Calculated properties

Compound & Case & Functional & Remark & Result \\
\hline
metal-to-metal interface of fcc Rh(111) with an interfacial O dose of 14.2 × 10¹⁴ at/cm² & listed from the bottom up, close-packed rows parallel, the two leads twinned & r²SCAN & an idealized interface; a lower structure may exist & net Bader charge per area of the O -11.7 e/nm² \\
a free-standing (100) film of 6 cation layers cut from antipolar orthorhombic (Pbca) HfO2 & indexed on a 10.0 × 5.2 × 5.0 Å cell, with 4 H2O taken up on each face per 26 Å² cell & r2SCAN+rVV10 & the same calculation in HSE06 missed its lab check; some molecules are loosely bound and turn easily; sensitive to the arrangement of H; the k-mesh can miss a band edge & ionisation energy (from the bulk band edge, mean of both faces) 7.95 eV \\